DFT results

Task: estimate the r2SCAN meta-GGA result for Hf<sub>4</sub>Co<sub>2</sub>NiPt (P-1) (SL with (m, n) = (2, 2)).
Answer: mean distance from Pt to its 9 nearest neighbours 2.745 Å